Simulation summary

(243) N1 Ti1 surface (space group Fm-3m), stepped surface vicinal to Ti-ended (111), unreconstructed, PBEsol ground-state edge termination at mid-range μ, 3-fold coordinated Ti as least-coordinated atom, 1 more N atom per period than bulk and terraces by PBEsol (remark: not checked against measurements) => workfunction 4.00 eV; vs experiment: N1 Ti1 (Fm-3m): work function 3.75 eV
α-Al$_{2}$O$_{3}$ (space group R-3c), pair made of a Zn-for-Al substitution and a H interstitial defect (Zn$_{Al}$–H$_{i}$), charge +2, spin 1, about C1 symmetry, nucleus: O with 3 Al at 1.91 to 2.00 Å, with the most spin by r2SCAN on HSE06 geometries (remark: in a test radical the isotropic part was over 25% off the all-electron value) => ¹⁷O Fermi contact term -47.3 MHz, anisotropic ¹⁷O hyperfine coupling constant b (A∥ = a + 2b) -54.3 MHz